Within r2SCAN+SOC, trigonal CdScCsI6 [P312, trigonal] is found to have a formation energy of -1.42 eV/atom.